compound, symmetry, case, functional, remark, result
Pb3SeTe2, P-3m1, -, r2SCAN meta-GGA, -, Hill-averaged shear modulus G_H 26.95 GPa; VRH Young's modulus 67.35 GPa; single-crystal elastic constant C11 79.08 GPa; single-crystal elastic constant C12 21.98 GPa; single-crystal elastic constant C13 33.86 GPa
IrCuAl4, C2/m, -, MACE-MPA-0 (machine-learned potential), -, lowest zone-center optical phonon frequency (negative if imaginary) 66.55 cm-1
Ba3V2O8, R-3m, (0001)-plane biaxial strain: -1.5%, r2SCAN meta-GGA, -, lowest zone-center optical phonon frequency (negative if imaginary) 48.87 cm-1; one-third of the trace of the high-frequency dielectric tensor 3.720; direction-averaged n(0) 1.929; extraordinary minus ordinary refractive index 0.009
Ti2NiSi, P4/mmm, -, r2SCAN meta-GGA, -, formation energy per atom -0.5 eV per atom
ordered AlAs0.4P0.6, R3m, (0001)-plane biaxial strain: +1.5%, SCAN+rVV10, -, mean atomic volume 22 A^3/atom
AlNbO4, Cmmm, -, r2SCAN+D3(BJ), -, mean atomic volume 10 A^3/atom
LaAg2Al2, I4/mmm, -, r2SCAN meta-GGA, -, ρ 6.308 g/cm^3; average distance from each atom to its closest neighbor 2.769 Å; a 4.533 Å; lattice parameter c 10.47 Å; average distance from the Al site to its 5 nearest neighbors 2.617 Å
Hf4O, Pm-3m, -, rev-vdW-DF2, -, lowest zone-center optical phonon frequency (negative if imaginary) 114.6 cm-1
zinc-blende Si0.5Ge0.5, -, -, DFT (PBEsol), -, formation energy per atom 0.0 eV per atom
CdHe2HfF6, Fm-3m, -, mBJ, doubtful, m_h* (harmonic average over directions) 1.111 m0
CaScSb, P4/nmm, -, r2SCAN meta-GGA, -, ρλ product along [001] 38.65 10⁻¹⁶ Ω m²
ordered Si0.5Ge0.5Cl2, Pmn2_1, "+3% biaxial strain parallel to (100), zero out-of-plane strain", r2SCAN+D3(BJ), -, strain energy E_s 2.427 meV per atom; average in-plane stress (σ_xx + σ_yy)/2 (tensile > 0) 0.413 GPa